Calculated properties

r2SCAN+rVV10 predicts that a (112) slab of CuAu-type In0.5Ga0.5As has a γ_surf of 0.74 J/m².
DFT (r2SCAN) predicts that the (211) surface of Zr6Cu16Al7 (space group Fm-3m) has a γ_surf of 2.10 J/m².
r2SCAN+rVV10 predicts that a (210) slab of ordered MgTe0.75S0.25 (space group Pmn21) has a γ_surf of 0.48 J/m².
DFT (PBEsol) predicts that a (116) slab of DyCu2Ge2 (space group I4/mmm) has a γ_surf of 1.32 J/m².
DFT (r2SCAN) predicts that a (010) slab of Sn8IrW7O32 (space group P1) has a γ_surf of 0.43 J/m².
DFT (r2SCAN) gives a (311) slab of Fe7InN2 (space group Fm-3m) a γ_surf of 1.63 J/m².
DFT (PBEsol) predicts that a (221) slab of CaPt4Ga2 (space group P42/mnm) has a γ_surf of 1.46 J/m².
DFT (r2SCAN) gives a (212) slab of SrPdCd4 (space group Pmma) a γ_surf of 0.77 J/m².